- reaction 1/2 [Cu(iPr-amd)]2(g) + 25/6 [AlH(CH3)2]2(g) → CuAl2(s) + 1/3 Al(iPr-amd)(CH3)2(g) + 2/3 AlH2(iPr-amd)(g) + 16/3 Al(CH3)3(g) + 7/2 H2(g), iPr-amd: N,N'-diisopropylacetamidinate: optB88-vdW//rev-vdW-DF2 (remark: this method missed its lab check, putting depositions too far uphill) electronic reaction energy ΔE$_{r}$ 1.19 eV, reaction free energy at 200 °C with each gas at 1 bar -2.79 eV, reaction free energy at 300 °C with each gas at 1 bar -3.55 eV, reaction free energy at 400 °C with each gas at 1 bar -4.31 eV
- reaction Rh(C2H4)2(acac)(g) + 3 (CH3)2NNH2(g) → Rh(s) + 3 CH3NCH2(g) + 2 C2H4(g) + 3 HCN(g) + 2 CO(g) + 13/2 H2(g), acac: acetylacetonate: optB88-vdW//rev-vdW-DF2 (remark: this method missed its lab check, putting depositions too far uphill) electronic reaction energy ΔE$_{r}$ 8.36 eV, reaction free energy at 200 °C with each gas at 1 bar -2.35 eV, reaction free energy at 300 °C with each gas at 1 bar -4.16 eV, reaction free energy at 400 °C with each gas at 1 bar -5.99 eV
- the reaction MoF6(g) + 6 Zn(C2H5)2(g) → Mo(s) + 6 Zn(C2H5)F(g) + 6 C2H4(g) + 3 H2(g): RPBE//rev-vdW-DF2 (remark: this method missed its lab check, putting depositions too far uphill) electronic reaction energy ΔE$_{r}$ 3.03 eV, reaction free energy at 200 °C with each gas at 1 bar -3.19 eV, reaction free energy at 300 °C with each gas at 1 bar -4.30 eV, reaction free energy at 400 °C with each gas at 1 bar -5.41 eV
- reaction Ti(N(CH3)2)4(g) + 2 SiH4(g) → TiSi2(s) + 4 CH3NCH2(g) + 6 H2(g): RPBE//rev-vdW-DF2 (remark: this method missed its lab check, putting depositions too far uphill) electronic reaction energy ΔE$_{r}$ 3.98 eV, reaction free energy at 200 °C with each gas at 1 bar -1.11 eV, reaction free energy at 300 °C with each gas at 1 bar -2.00 eV, reaction free energy at 400 °C with each gas at 1 bar -2.91 eV
- reaction Co(iPr-amd)2(g) + AlH(CH3)2(g) → CoAl(s) + 2 CH3CN(g) + 5 C2H4(g) + 2 HCN(g) + 5/2 H2(g) + 2 CH4(g), iPr-amd: N,N'-diisopropylacetamidinate: rev-vdW-DF2 (remark: this method missed its lab check, putting depositions too far uphill) electronic reaction energy ΔE$_{r}$ 6.74 eV, reaction free energy at 200 °C with each gas at 1 bar -2.61 eV, reaction free energy at 300 °C with each gas at 1 bar -4.30 eV, reaction free energy at 400 °C with each gas at 1 bar -5.98 eV
- reaction Nb(CH3)3Cl2(g) + 3 SiH4(g) → NbSi2(s) + SiCl2(g) + 9/2 H2(g) + 3 CH4(g): optB88-vdW//rev-vdW-DF2 (remark: this method missed its lab check, putting depositions too far uphill) electronic reaction energy ΔE$_{r}$ -2.88 eV, reaction free energy at 200 °C with each gas at 1 bar -5.07 eV, reaction free energy at 300 °C with each gas at 1 bar -5.53 eV, reaction free energy at 400 °C with each gas at 1 bar -5.99 eV
- reaction 1/2 [NiCl2]2(g) + 3/4 Si2H6(g) → NiSi(s) + 1/2 SiCl4(g) + 9/4 H2(g): RPBE//rev-vdW-DF2 (remark: this method missed its lab check, putting depositions too far uphill) electronic reaction energy ΔE$_{r}$ -3.03 eV, reaction free energy at 200 °C with each gas at 1 bar -3.55 eV, reaction free energy at 300 °C with each gas at 1 bar -3.64 eV, reaction free energy at 400 °C with each gas at 1 bar -3.74 eV
- the reaction IrCl(CO)3(g) + 1/6 (CH3)2NNH2(g) → Ir(s) + 1/3 HCN(g) + 3 CO(g) + HCl(g): r2SCAN+rVV10//rev-vdW-DF2 (remark: this method missed its lab check, putting depositions too far uphill) electronic reaction energy ΔE$_{r}$ 2.59 eV, reaction free energy at 200 °C with each gas at 1 bar 0.25 eV, reaction free energy at 300 °C with each gas at 1 bar -0.18 eV, reaction free energy at 400 °C with each gas at 1 bar -0.61 eV
- the reaction Ru(dmbd)(CO)3(g) + 15/2 O2(g) → Ru(s) + 9 CO2(g) + 5 H2(g), dmbd: 2,3-dimethylbutadiene: RPBE//rev-vdW-DF2 (remark: this method missed its lab check, putting depositions too far uphill) electronic reaction energy ΔE$_{r}$ -29.44 eV, reaction free energy at 200 °C with each gas at 1 bar -32.92 eV, reaction free energy at 300 °C with each gas at 1 bar -33.50 eV, reaction free energy at 400 °C with each gas at 1 bar -34.09 eV
- reaction Ti(CH3CH(CH3)O)4(g) + 27/11 Al(CH3)3(g) → TiAl(s) + 16/11 Al(CH3CH(CH3)O)(CH3)2(g) + 28/11 CH3CHCH2(g) + 7/11 CH3CCH(g) + 28/11 CO(g) + 147/22 H2(g): optB88-vdW//rev-vdW-DF2 (remark: this method missed its lab check, putting depositions too far uphill) electronic reaction energy ΔE$_{r}$ 11.17 eV, reaction free energy at 200 °C with each gas at 1 bar 3.12 eV, reaction free energy at 300 °C with each gas at 1 bar 1.75 eV, reaction free energy at 400 °C with each gas at 1 bar 0.39 eV
- reaction NiCp(NO)(g) + 3 SiH2I2(g) → NiSi2(s) + SiI2(g) + 2 C2H2(g) + CO(g) + NH3(g) + 4 HI(g): rev-vdW-DF2 (remark: this method missed its lab check, putting depositions too far uphill) electronic reaction energy ΔE$_{r}$ 5.05 eV, reaction free energy at 200 °C with each gas at 1 bar 1.33 eV, reaction free energy at 300 °C with each gas at 1 bar 0.61 eV, reaction free energy at 400 °C with each gas at 1 bar -0.11 eV
- reaction Co(acac)2(g) + H2(g) → Co(s) + 2 CH3CCH(g) + C2H4(g) + 2 CO(g) + 2 H2O(g), acac: acetylacetonate: optB88-vdW//rev-vdW-DF2 (remark: this method missed its lab check, putting depositions too far uphill) electronic reaction energy ΔE$_{r}$ 6.16 eV, reaction free energy at 200 °C with each gas at 1 bar 1.78 eV, reaction free energy at 300 °C with each gas at 1 bar 0.93 eV, reaction free energy at 400 °C with each gas at 1 bar 0.09 eV
- reaction 4 Cu(s) + O2(g) → 2 Cu2O(s): optB88-vdW//rev-vdW-DF2 (remark: not checked against measurements) electronic reaction energy ΔE$_{r}$ -3.21 eV, reaction free energy at 200 °C with each gas at 1 bar -2.47 eV, reaction free energy at 300 °C with each gas at 1 bar -2.33 eV, reaction free energy at 400 °C with each gas at 1 bar -2.18 eV
- reaction 9/2 [Cu(Me-amd)]2(g) + 9 [Al(CH3)2Cl]2(g) → Cu9Al4(s) + 9 Al(Me-amd)Cl2(g) + 5 Al(CH3)3(g) + 21 CH3(g), Me-amd: N,N'-dimethylacetamidinate: rev-vdW-DF2 (remark: this method missed its lab check, putting depositions too far uphill) electronic reaction energy ΔE$_{r}$ 29.25 eV, reaction free energy at 200 °C with each gas at 1 bar 10.40 eV, reaction free energy at 300 °C with each gas at 1 bar 6.95 eV, reaction free energy at 400 °C with each gas at 1 bar 3.55 eV
- the reaction 4 CuAl2(s) + AlH3(N(CH3)3)(g) → Al4C3(s) + 4 CuAl(s) + AlN(s) + 6 H2(g): optB88-vdW//rev-vdW-DF2 (remark: this method missed its lab check, putting depositions too far uphill) electronic reaction energy ΔE$_{r}$ -3.58 eV, reaction free energy at 200 °C with each gas at 1 bar -6.97 eV, reaction free energy at 300 °C with each gas at 1 bar -7.46 eV, reaction free energy at 400 °C with each gas at 1 bar -7.96 eV
- the reaction MoH2Cp2(g) + 2 SiH4(g) → MoSi2(s) + 5 C2H2(g) + 5 H2(g): RPBE//rev-vdW-DF2 (remark: this method missed its lab check, putting depositions too far uphill) electronic reaction energy ΔE$_{r}$ 8.16 eV, reaction free energy at 200 °C with each gas at 1 bar 2.74 eV, reaction free energy at 300 °C with each gas at 1 bar 1.73 eV, reaction free energy at 400 °C with each gas at 1 bar 0.70 eV